Computed values

| crystal | symmetry | case | theory | remark | electron effective mass m* [m0] |
|---|---|---|---|---|---|
| Ag2CdZn3Ga2S8 | P1 | at 6 GPa | DFT-LDA | - | 0.16 |
| C6H8O4 | P1 | +3.6% biaxial strain in the (010) plane, other dimensions held | r2SCAN+D3(BJ) | doubtful | 3.05 |
| Ge₂N₂O | Imm2 | +2% biaxial strain in the (100) plane | PBEsol+D3(BJ) | - | 0.33 |
| C₆H₇NO₃ | P2₁/m | at 1.5 GPa | rVV10 | - | 2.83 |
| Hf₂Ti₂SnS₁₀ | C2/m | +0.8% biaxial strain in the (100) plane | r2SCAN+D3(BJ) | doubtful | 0.76 |
| ordered Cd₀.₆Zn₀.₄S₀.₄Te₀.₆ | Imm2 | - | r²SCAN | - | 0.11 |
| Te₂SeSO₈ | Cm | +0.5% uniaxial strain along [010] | GGA-PBEsol | - | 0.49 |
| C₇H₈S | P2₁ | - | rVV10 | - | 1.37 |